PBEsol on r2SCAN geometries gives the recoil ejection of HfCl from the surface of a-HfO₂ carrying 6.7 OH nm⁻², 6.7 nm⁻² of which were then replaced by Cl (outward-normal kick to the whole HfCl group, 2 Hf-O and 3 Hf-Cl bonds to the surface, Hf 2.37 Å below the highest atom, 1.19 nm² cell, 0 K) (remark: not checked against measurements; a learned potential made the glass) an energy cost of removing a neutral HfCl group with both fragment and surface held rigid of 17.88 eV.